1. Mo-Ru-Cu-Al compound Mo5RuCuAl (space group Pmm2, #25): DFT-PBEsol electronic density of states near the Fermi level (within about 0.2 eV) 0.561 states/eV per atom, polycrystalline shear modulus in the Voigt-Reuss-Hill approximation 122.2 GPa, VRH Young's modulus 315.8 GPa, Hill-averaged Poisson ratio 0.292, polycrystalline longitudinal sound velocity 6.555 km/s, polycrystalline transverse sound velocity 3.551 km/s